{"formula": "an O vacancy with 2 Al in place of 2 Hf beside it near the interface of amorphous HfO2 on amorphous SiO2", "case": "1.2 Å into the amorphous HfO2 from interface 1", "xc": "HISS", "remark": "one site in one model; the glass itself may hold the carrier; a nearby site is lower; a lower state of another sort isn't counted; includes a wider rearrangement of the stack; involves a charge at which the stack's own anions bond to each other; the same calculation in HSE06 missed its lab check", "(+2/0) charge transition level above the a-HfO2 VBM [eV]": 0.84}